Simulation summary

When gaseous Ni(PF3)3 (name: tris(trifluorophosphine)nickel) is calculated with ωB97M-V//ωB97X-D3(BJ) (remark: not checked against measurements; the double hybrid and the other functionals disagree), the VIE is 8.66 eV and the adiabatic ionization energy is 7.77 eV.
When gaseous SiCpMe2 (name: (cyclopentadienyl)dimethylsilicon) is calculated with PBE0-D3(BJ)//ωB97X-D3(BJ) (remark: not checked against measurements), the VIE is 7.10 eV, the adiabatic ionization energy is 5.46 eV, the VEA is 0.49 eV, the adiabatic electron affinity EA_ad is 1.14 eV and the E(neutral) − E(anion) at the anion's equilibrium geometry is 1.76 eV.